Computed values

ωB97M-V/SMD//B3LYP-D4 run on Ti–O bond cleavage in Ti(OH)3-OTi(OH)3 (a cluster model of TiO2) by HF2⁻ in aqueous solution, plus 3 explicit H2O, etchant conc. 1 M, route beginning with attachment of the incoming group to the metal (remark: this method missed its lab check; the metal has fewer neighbors than in many solids, so may react far more easily than its film; the metal may hold too few waters; ωB97M-V's barriers on metals are below measured ones; forms with a further bridge, which can be much lower, were left out) finished: ΔE‡_elec(gas) contribution to ΔG‡ (25 °C) = 88.7 kJ/mol, implicit-solvent correction to the activation free energy at 25 °C = -53.6 kJ/mol, ΔZPVE term in ΔG‡ (25 °C) = -5.6 kJ/mol, thermal enthalpy correction to ΔG‡ (excluding ZPE) at 25 °C = 0.6 kJ/mol, −TΔ‡S (25 °C) = -0.4 kJ/mol
ωB97M-V/SMD//B3LYP-D4 run on the aqueous cleavage of the Si-N bond of SiF3-NHSi(NH2)3 (a cluster model of silicon nitride) by HF, 3 further explicit waters, etchant at 1 mol/L, associative path (remark: this method missed its lab check; another path, with a much lower barrier, may be taken instead; ωB97M-V's Si-N barriers are far below those from measured etch rates) finished: ΔE‡_elec(gas) contribution to ΔG‡ (25 °C) = 61.2 kJ/mol, implicit-solvent correction to the activation free energy at 25 °C = -10.3 kJ/mol, ΔZPVE term in ΔG‡ (25 °C) = -9.2 kJ/mol, thermal enthalpy correction to ΔG‡ (excluding ZPE) at 25 °C = -6.2 kJ/mol, −TΔ‡S (25 °C) = 14.0 kJ/mol
ωB97M-V/SMD//B3LYP-D4 run on Si–Ge bond cleavage in SiH2(GeH3)-GeH3 (a cluster model of SiGe) by HF2⁻ in aqueous solution, 4 extra explicit H2O, [etchant] = 1 M, associative pathway (remark: this method missed its lab check; ωB97M-V's barriers for Ge and SiGe are far above those from measured etch rates) finished: ΔE‡_elec(gas) contribution to ΔG‡ (25 °C) = 9.9 kJ/mol, implicit-solvent correction to the activation free energy at 25 °C = 23.6 kJ/mol, ΔZPVE term in ΔG‡ (25 °C) = -1.4 kJ/mol, thermal enthalpy correction to ΔG‡ (excluding ZPE) at 25 °C = 1.1 kJ/mol, −TΔ‡S (25 °C) = 47.5 kJ/mol
ωB97M-V/SMD//B3LYP-D4 run on the aqueous cleavage of the Si-F bond of Si(OH)3-F by water, 1 further explicit water, in pure water, associative path (remark: this method missed its lab check) finished: ΔE‡_elec(gas) contribution to ΔG‡ (25 °C) = 48.3 kJ/mol, implicit-solvent correction to the activation free energy at 25 °C = -8.1 kJ/mol, ΔZPVE term in ΔG‡ (25 °C) = 12.8 kJ/mol, thermal enthalpy correction to ΔG‡ (excluding ZPE) at 25 °C = -7.1 kJ/mol, −TΔ‡S (25 °C) = 49.6 kJ/mol
ωB97M-V/SMD//B3LYP-D4 run on H3O⁺-mediated hydrolysis of the Si–O bond of Si(OH)3-OH in water, A-type (associative) path, +1 explicit H2O, 1 M etchant (remark: this method missed its lab check; with so few waters the barrier may be far off) finished: ΔE‡_elec(gas) contribution to ΔG‡ (25 °C) = -88.6 kJ/mol, implicit-solvent correction to the activation free energy at 25 °C = 84.0 kJ/mol, ΔZPVE term in ΔG‡ (25 °C) = 17.7 kJ/mol, thermal enthalpy correction to ΔG‡ (excluding ZPE) at 25 °C = 0.6 kJ/mol, −TΔ‡S (25 °C) = 42.2 kJ/mol
ωB97M-V/SMD//B3LYP-D4 run on the aqueous cleavage of the Ge-Si bond of Ge(SiH3)(OH)2-SiH3 (a cluster model of SiGe) by HF, 1 further explicit water, etchant at 1 mol/L, direct path with no adduct (remark: this method missed its lab check; ωB97M-V's barriers for Ge and SiGe are far above those from measured etch rates) finished: ΔE‡_elec(gas) contribution to ΔG‡ (25 °C) = 129.6 kJ/mol, implicit-solvent correction to the activation free energy at 25 °C = 24.4 kJ/mol, ΔZPVE term in ΔG‡ (25 °C) = -5.1 kJ/mol, thermal enthalpy correction to ΔG‡ (excluding ZPE) at 25 °C = -0.1 kJ/mol, −TΔ‡S (25 °C) = 43.4 kJ/mol
ωB97M-V/SMD//B3LYP-D4 run on Si–H oxidation in Si(GeH3)3–H (SiGe cluster model) by H2SO5(aq), 3 extra waters included explicitly, relative to the preassociated etchant at 1 M, single-step oxidation path (remark: this method missed its lab check; B3LYP-D4 and ωB97M-V disagree, so the saddle may be misplaced; probably too high, as this functional overestimates saddles with a long O-O bond) finished: ΔE‡_elec(gas) contribution to ΔG‡ (25 °C) = 87.5 kJ/mol, implicit-solvent correction to the activation free energy at 25 °C = 0.0 kJ/mol, ΔZPVE term in ΔG‡ (25 °C) = -6.2 kJ/mol, thermal enthalpy correction to ΔG‡ (excluding ZPE) at 25 °C = 1.6 kJ/mol, −TΔ‡S (25 °C) = 52.9 kJ/mol
ωB97M-V/SMD//B3LYP-D4 run on H3PO4-assisted aqueous Si–N bond hydrolysis at SiF2-NH in the cyclic silicon nitride cluster model SiF2NH(SiH2NH)2, 3 extra explicit H2O, [etchant] = 1 M, associative pathway (remark: this method missed its lab check; ωB97M-V's Si-N barriers are far below those from measured etch rates) finished: ΔE‡_elec(gas) contribution to ΔG‡ (25 °C) = 75.0 kJ/mol, implicit-solvent correction to the activation free energy at 25 °C = 9.2 kJ/mol, ΔZPVE term in ΔG‡ (25 °C) = -6.0 kJ/mol, thermal enthalpy correction to ΔG‡ (excluding ZPE) at 25 °C = -1.9 kJ/mol, −TΔ‡S (25 °C) = 0.2 kJ/mol
ωB97M-V/SMD//B3LYP-D4 run on aqueous HF2⁻ attack on the Si-H bond in SiH(CH3)2-H as a cluster model of hydrogen-rich SiC or SiCO, 3 additional explicit water molecules, 1 M etchant, direct pathway without adduct formation (remark: this method missed its lab check) finished: ΔE‡_elec(gas) contribution to ΔG‡ (25 °C) = 51.4 kJ/mol, implicit-solvent correction to the activation free energy at 25 °C = 8.7 kJ/mol, ΔZPVE term in ΔG‡ (25 °C) = -7.8 kJ/mol, thermal enthalpy correction to ΔG‡ (excluding ZPE) at 25 °C = 11.0 kJ/mol, −TΔ‡S (25 °C) = 20.4 kJ/mol
ωB97M-V/SMD//B3LYP-D4 run on Si–Si bond rupture on H₂O attack in aqueous medium (silicon represented by the cluster Si(OH)3–SiH2F), model with 3 extra explicit waters, reacting associatively in pure water (remark: this method missed its lab check) finished: ΔE‡_elec(gas) contribution to ΔG‡ (25 °C) = 38.1 kJ/mol, implicit-solvent correction to the activation free energy at 25 °C = -2.5 kJ/mol, ΔZPVE term in ΔG‡ (25 °C) = 11.3 kJ/mol, thermal enthalpy correction to ΔG‡ (excluding ZPE) at 25 °C = -5.6 kJ/mol, −TΔ‡S (25 °C) = 55.6 kJ/mol
ωB97M-V/SMD//B3LYP-D4 run on HF-mediated Ti–O bond scission in the TiO2 model cluster Ti(OH)3-OTi(OH)3 in water, plus 4 explicit H2O, etchant conc. 1 M, route beginning with attachment of the incoming group to the metal (remark: this method missed its lab check; the metal has fewer neighbors than in many solids, so may react far more easily than its film; the metal may hold too few waters; ωB97M-V's barriers on metals are below measured ones; forms with a further bridge, which can be much lower, were left out) finished: ΔE‡_elec(gas) contribution to ΔG‡ (25 °C) = 39.2 kJ/mol, implicit-solvent correction to the activation free energy at 25 °C = -3.7 kJ/mol, ΔZPVE term in ΔG‡ (25 °C) = 4.8 kJ/mol, thermal enthalpy correction to ΔG‡ (excluding ZPE) at 25 °C = -2.9 kJ/mol, −TΔ‡S (25 °C) = 4.5 kJ/mol
ωB97M-V/SMD//B3LYP-D4 run on Si–Si bond scission by aqueous OH⁻ in Si(OH)3-Si(GeH3)3 (SiGe cluster model), 3 extra explicit H2O, [etchant] = 1 M, associative pathway (remark: this method missed its lab check) finished: ΔE‡_elec(gas) contribution to ΔG‡ (25 °C) = 59.6 kJ/mol, implicit-solvent correction to the activation free energy at 25 °C = -5.8 kJ/mol, ΔZPVE term in ΔG‡ (25 °C) = -2.5 kJ/mol, thermal enthalpy correction to ΔG‡ (excluding ZPE) at 25 °C = -1.6 kJ/mol, −TΔ‡S (25 °C) = 4.7 kJ/mol
ωB97M-V/SMD//B3LYP-D4 run on aqueous cleavage of the Si-Si bond of SiH(OSiH3)2-SiH3 (a cluster model of silicon's native oxide) by HF2⁻ with NH4⁺, 3 more waters included explicitly, 1 mol dm⁻³ etchant with its components already associated, proceeds associatively (remark: this method missed its lab check; B3LYP-D4 and ωB97M-V disagree, so the saddle may be misplaced) finished: ΔE‡_elec(gas) contribution to ΔG‡ (25 °C) = 19.0 kJ/mol, implicit-solvent correction to the activation free energy at 25 °C = -9.5 kJ/mol, ΔZPVE term in ΔG‡ (25 °C) = 6.2 kJ/mol, thermal enthalpy correction to ΔG‡ (excluding ZPE) at 25 °C = 0.1 kJ/mol, −TΔ‡S (25 °C) = 57.1 kJ/mol
ωB97M-V/SMD//B3LYP-D4 run on the aqueous cleavage of the Si-H bond of Si-H on the dimer of a nine-atom cage cut from Si(100) and capped with H (a cluster model of silicon) by HF2⁻ with NH4⁺, 3 further explicit waters, etchant at 1 mol/L, its parts already together, associative path (remark: this method missed its lab check) finished: ΔE‡_elec(gas) contribution to ΔG‡ (25 °C) = 73.3 kJ/mol, implicit-solvent correction to the activation free energy at 25 °C = -2.3 kJ/mol, ΔZPVE term in ΔG‡ (25 °C) = -4.9 kJ/mol, thermal enthalpy correction to ΔG‡ (excluding ZPE) at 25 °C = 3.4 kJ/mol, −TΔ‡S (25 °C) = 48.1 kJ/mol
ωB97M-V/SMD//B3LYP-D4 run on aqueous cleavage of the Si-Si bond of SiH(OSiH3)(SiH3)-SiH3 (a cluster model of silicon's native oxide) by acid hydrolysis with H3O⁺, 3 additional explicit water molecules, 1 M etchant, direct pathway without adduct formation (remark: this method missed its lab check; probably too high, as the hydronium must stay beside the bond) finished: ΔE‡_elec(gas) contribution to ΔG‡ (25 °C) = 150.8 kJ/mol, implicit-solvent correction to the activation free energy at 25 °C = -52.7 kJ/mol, ΔZPVE term in ΔG‡ (25 °C) = 3.4 kJ/mol, thermal enthalpy correction to ΔG‡ (excluding ZPE) at 25 °C = -6.0 kJ/mol, −TΔ‡S (25 °C) = 67.6 kJ/mol
ωB97M-V/SMD//B3LYP-D4 run on breaking of the Mo-O bond in a cluster model of MoO3, MoO2(OH)-OMoO2OH, on reaction with F⁻ in the aqueous phase, plus 2 explicit H2O, etchant conc. 1 M, route beginning with attachment of the incoming group to the metal (remark: this method missed its lab check; the metal has fewer neighbors than in many solids, so may react far more easily than its film; the metal may hold too few waters; ωB97M-V's barriers on metals are below measured ones; forms with a further bridge, which can be much lower, were left out) finished: ΔE‡_elec(gas) contribution to ΔG‡ (25 °C) = 43.2 kJ/mol, implicit-solvent correction to the activation free energy at 25 °C = 18.5 kJ/mol, ΔZPVE term in ΔG‡ (25 °C) = -16.4 kJ/mol, thermal enthalpy correction to ΔG‡ (excluding ZPE) at 25 °C = -1.8 kJ/mol, −TΔ‡S (25 °C) = 2.6 kJ/mol
ωB97M-V/SMD//B3LYP-D4 run on Ge-H bond cleavage of cluster Ge(GeH3)3-H (Ge model) by H2O(aq) helped by NH3, 3 additional explicit water molecules, 1 M etchant, direct pathway without adduct formation (remark: this method missed its lab check; ωB97M-V's barriers for Ge and SiGe are far above those from measured etch rates) finished: ΔE‡_elec(gas) contribution to ΔG‡ (25 °C) = 158.1 kJ/mol, implicit-solvent correction to the activation free energy at 25 °C = -53.4 kJ/mol, ΔZPVE term in ΔG‡ (25 °C) = -8.4 kJ/mol, thermal enthalpy correction to ΔG‡ (excluding ZPE) at 25 °C = 1.2 kJ/mol, −TΔ‡S (25 °C) = 52.7 kJ/mol
ωB97M-V/SMD//B3LYP-D4 run on aqueous Al-O scission with the HF/H3O⁺ pair as the etchant (AlCl2(H2O)-OAl(OH)2(H2O) cluster for Al2O3), extra explicit H2O: 3, etchant: 1 mol/L, preassociated, pathway: metal binds incoming ligand first (remark: this method missed its lab check; the metal has fewer neighbors than in many solids, so may react far more easily than its film; the metal may hold too few waters; ωB97M-V's barriers on metals are below measured ones; forms with a further bridge, which can be much lower, were left out) finished: ΔE‡_elec(gas) contribution to ΔG‡ (25 °C) = 109.7 kJ/mol, implicit-solvent correction to the activation free energy at 25 °C = -61.5 kJ/mol, ΔZPVE term in ΔG‡ (25 °C) = -2.2 kJ/mol, thermal enthalpy correction to ΔG‡ (excluding ZPE) at 25 °C = -1.5 kJ/mol, −TΔ‡S (25 °C) = 1.2 kJ/mol
ωB97M-V/SMD//B3LYP-D4 run on reaction in water in which HO2⁻ retains its O–O bond while cleaving the Si–N bond of a Si(CH3)(NH2)2-NHSiH3 cluster used to model SiCN, 3 extra explicit H2O, [etchant] = 1 M, associative pathway (remark: this method missed its lab check; ωB97M-V's Si-N barriers are far below those from measured etch rates) finished: ΔE‡_elec(gas) contribution to ΔG‡ (25 °C) = -27.7 kJ/mol, implicit-solvent correction to the activation free energy at 25 °C = 30.7 kJ/mol, ΔZPVE term in ΔG‡ (25 °C) = 5.9 kJ/mol, thermal enthalpy correction to ΔG‡ (excluding ZPE) at 25 °C = -4.2 kJ/mol, −TΔ‡S (25 °C) = 62.0 kJ/mol
ωB97M-V/SMD//B3LYP-D4 run on H3PO4-mediated Si–N bond scission in the SiBN model cluster SiF3-NHBH2 in water, 3 extra explicit H2O, [etchant] = 1 M, associative pathway (remark: this method missed its lab check; ωB97M-V's Si-N barriers are far below those from measured etch rates) finished: ΔE‡_elec(gas) contribution to ΔG‡ (25 °C) = 64.5 kJ/mol, implicit-solvent correction to the activation free energy at 25 °C = -64.4 kJ/mol, ΔZPVE term in ΔG‡ (25 °C) = 2.5 kJ/mol, thermal enthalpy correction to ΔG‡ (excluding ZPE) at 25 °C = -3.4 kJ/mol, −TΔ‡S (25 °C) = 62.8 kJ/mol
ωB97M-V/SMD//B3LYP-D4 run on the aqueous oxidation of the Si-H bond of Si(OSiH3)(SiH3)2-H (a cluster model of silicon's native oxide) by H2SO5, 3 further explicit waters, etchant at 1 mol/L, its parts already together, one-step oxidation (remark: this method missed its lab check) finished: ΔE‡_elec(gas) contribution to ΔG‡ (25 °C) = 11.8 kJ/mol, implicit-solvent correction to the activation free energy at 25 °C = 76.6 kJ/mol, ΔZPVE term in ΔG‡ (25 °C) = -5.7 kJ/mol, thermal enthalpy correction to ΔG‡ (excluding ZPE) at 25 °C = 3.1 kJ/mol, −TΔ‡S (25 °C) = 48.2 kJ/mol
ωB97M-V/SMD//B3LYP-D4 run on the aqueous oxidation of the Ge-H bond of GeH(SiH3)2-H (a cluster model of SiGe) by H2O2 with HF, 3 further explicit waters, etchant at 1 mol/L, its parts already together, one-step oxidation (remark: this method missed its lab check; B3LYP-D4 and ωB97M-V disagree, so the saddle may be misplaced; probably too high, as this functional overestimates saddles with a long O-O bond; ωB97M-V's barriers for Ge and SiGe are far above those from measured etch rates) finished: ΔE‡_elec(gas) contribution to ΔG‡ (25 °C) = 114.4 kJ/mol, implicit-solvent correction to the activation free energy at 25 °C = -2.8 kJ/mol, ΔZPVE term in ΔG‡ (25 °C) = -10.8 kJ/mol, thermal enthalpy correction to ΔG‡ (excluding ZPE) at 25 °C = 2.8 kJ/mol, −TΔ‡S (25 °C) = 44.8 kJ/mol
ωB97M-V/SMD//B3LYP-D4 run on H2O2-mediated oxidation of the silicon model compound SiH(SiH3)(OH)–H at the Si–H bond in aqueous solution, stepwise oxidative pathway, 1 M etchant, 3 added explicit waters (remark: this method missed its lab check) finished: ΔE‡_elec(gas) contribution to ΔG‡ (25 °C) = 33.8 kJ/mol, implicit-solvent correction to the activation free energy at 25 °C = 35.9 kJ/mol, ΔZPVE term in ΔG‡ (25 °C) = 0.3 kJ/mol, thermal enthalpy correction to ΔG‡ (excluding ZPE) at 25 °C = -3.7 kJ/mol, −TΔ‡S (25 °C) = 57.4 kJ/mol
ωB97M-V/SMD//B3LYP-D4 run on the aqueous cleavage of the Zr-O bond of Zr(OH)2F-OZr(OH)3 (a cluster model of ZrO2) by HF with H3O⁺, 3 further explicit waters, etchant at 1 mol/L, its parts already together, a path on which the metal first binds the new group (remark: this method missed its lab check; the metal has fewer neighbors than in many solids, so may react far more easily than its film; the metal may hold too few waters; ωB97M-V's barriers on metals are below measured ones; forms with a further bridge, which can be much lower, were left out) finished: ΔE‡_elec(gas) contribution to ΔG‡ (25 °C) = 114.9 kJ/mol, implicit-solvent correction to the activation free energy at 25 °C = -57.4 kJ/mol, ΔZPVE term in ΔG‡ (25 °C) = -5.2 kJ/mol, thermal enthalpy correction to ΔG‡ (excluding ZPE) at 25 °C = -0.1 kJ/mol, −TΔ‡S (25 °C) = 0.5 kJ/mol
ωB97M-V/SMD//B3LYP-D4 run on the aqueous oxidation of the Si-Ge bond of SiF3-Ge(SiH3)3 (a cluster model of SiGe) by peracetic acid, 3 further explicit waters, etchant at 1 mol/L, multistep oxidation (remark: this method missed its lab check; ωB97M-V's barriers for Ge and SiGe are far above those from measured etch rates) finished: ΔE‡_elec(gas) contribution to ΔG‡ (25 °C) = 22.8 kJ/mol, implicit-solvent correction to the activation free energy at 25 °C = -56.2 kJ/mol, ΔZPVE term in ΔG‡ (25 °C) = 10.0 kJ/mol, thermal enthalpy correction to ΔG‡ (excluding ZPE) at 25 °C = -4.7 kJ/mol, −TΔ‡S (25 °C) = 68.9 kJ/mol
ωB97M-V/SMD//B3LYP-D4 run on the aqueous oxidation of the Ge-H bond of GeH3-H by peracetic acid with HF, 3 further explicit waters, etchant at 1 mol/L, its parts already together, one-step oxidation (remark: this method missed its lab check; B3LYP-D4 and ωB97M-V disagree, so the saddle may be misplaced; probably too high, as this functional overestimates saddles with a long O-O bond; ωB97M-V's barriers for Ge and SiGe are far above those from measured etch rates) finished: ΔE‡_elec(gas) contribution to ΔG‡ (25 °C) = 104.6 kJ/mol, implicit-solvent correction to the activation free energy at 25 °C = -2.3 kJ/mol, ΔZPVE term in ΔG‡ (25 °C) = -6.0 kJ/mol, thermal enthalpy correction to ΔG‡ (excluding ZPE) at 25 °C = 1.3 kJ/mol, −TΔ‡S (25 °C) = 38.7 kJ/mol
ωB97M-V/SMD//B3LYP-D4 run on the aqueous cleavage of the Si-H bond of Si(CH3)3-H (a cluster model of hydrogen-rich SiC or SiCO) by water, 3 further explicit waters, in pure water, direct path with no adduct (remark: this method missed its lab check) finished: ΔE‡_elec(gas) contribution to ΔG‡ (25 °C) = 371.1 kJ/mol, implicit-solvent correction to the activation free energy at 25 °C = -217.3 kJ/mol, ΔZPVE term in ΔG‡ (25 °C) = -24.0 kJ/mol, thermal enthalpy correction to ΔG‡ (excluding ZPE) at 25 °C = 4.8 kJ/mol, −TΔ‡S (25 °C) = 29.5 kJ/mol
ωB97M-V/SMD//B3LYP-D4 run on Ge-H scission in the SiGe cluster model GeH2(SiH3)-H by HF in the presence of H3O⁺ in water, microsolvated by 3 additional H2O, c(preassociated etchant) = 1 mol/L, direct path without an adduct (remark: this method missed its lab check; ωB97M-V's barriers for Ge and SiGe are far above those from measured etch rates) finished: ΔE‡_elec(gas) contribution to ΔG‡ (25 °C) = 76.6 kJ/mol, implicit-solvent correction to the activation free energy at 25 °C = 11.8 kJ/mol, ΔZPVE term in ΔG‡ (25 °C) = 0.4 kJ/mol, thermal enthalpy correction to ΔG‡ (excluding ZPE) at 25 °C = 2.4 kJ/mol, −TΔ‡S (25 °C) = 43.9 kJ/mol
ωB97M-V/SMD//B3LYP-D4 run on Ga–N bond cleavage in Ga(OH)2(H2O)-NHGa(OH)2(H2O) (a cluster model of GaN) by HF2⁻ in aqueous solution, plus 3 explicit H2O, etchant conc. 1 M, route beginning with attachment of the incoming group to the metal (remark: this method missed its lab check; the metal has fewer neighbors than in many solids, so may react far more easily than its film; the metal may hold too few waters; ωB97M-V's barriers on metals are below measured ones; forms with a further bridge, which can be much lower, were left out) finished: ΔE‡_elec(gas) contribution to ΔG‡ (25 °C) = 35.1 kJ/mol, ΔZPVE term in ΔG‡ (25 °C) = -4.0 kJ/mol, thermal enthalpy correction to ΔG‡ (excluding ZPE) at 25 °C = -2.2 kJ/mol, −TΔ‡S (25 °C) = 4.4 kJ/mol
ωB97M-V/SMD//B3LYP-D4 run on aqueous-phase rupture of the Si–O linkage by H2O, facilitated by H3PO4, in hafnium silicate modeled as the cluster SiF3-OHf(OH)3, 3 extra explicit H2O, [etchant] = 1 M, associative pathway (remark: this method missed its lab check; the metal has fewer neighbors than in many solids, so may react far more easily than its film; the metal may hold too few waters; forms with a further bridge, which can be much lower, were left out) finished: ΔE‡_elec(gas) contribution to ΔG‡ (25 °C) = 0.3 kJ/mol, implicit-solvent correction to the activation free energy at 25 °C = 48.6 kJ/mol, ΔZPVE term in ΔG‡ (25 °C) = -3.6 kJ/mol, thermal enthalpy correction to ΔG‡ (excluding ZPE) at 25 °C = -5.1 kJ/mol, −TΔ‡S (25 °C) = 11.3 kJ/mol
ωB97M-V/SMD//B3LYP-D4 run on oxidation by aqueous H2SO5 of the Si–Si bond in silicon modeled as a SiHF2–SiH3 cluster, 3 extra waters included explicitly, relative to the preassociated etchant at 1 M, multistep oxidation path (remark: this method missed its lab check) finished: ΔE‡_elec(gas) contribution to ΔG‡ (25 °C) = 83.9 kJ/mol, implicit-solvent correction to the activation free energy at 25 °C = -70.6 kJ/mol, ΔZPVE term in ΔG‡ (25 °C) = 3.3 kJ/mol, thermal enthalpy correction to ΔG‡ (excluding ZPE) at 25 °C = -0.8 kJ/mol, −TΔ‡S (25 °C) = 54.0 kJ/mol
ωB97M-V/SMD//B3LYP-D4 run on aqueous oxidation of the Ge-Ge bond of GeH3-GeH3 (a cluster model of germanium) by peracetic acid with HF, 3 extra waters included explicitly, relative to the preassociated etchant at 1 M, single-step oxidation path (remark: this method missed its lab check; B3LYP-D4 and ωB97M-V disagree, so the saddle may be misplaced; probably too high, as this functional overestimates saddles with a long O-O bond; ωB97M-V's barriers for Ge and SiGe are far above those from measured etch rates) finished: ΔE‡_elec(gas) contribution to ΔG‡ (25 °C) = 137.7 kJ/mol, implicit-solvent correction to the activation free energy at 25 °C = -23.6 kJ/mol, ΔZPVE term in ΔG‡ (25 °C) = -2.7 kJ/mol, thermal enthalpy correction to ΔG‡ (excluding ZPE) at 25 °C = 2.0 kJ/mol, −TΔ‡S (25 °C) = 46.7 kJ/mol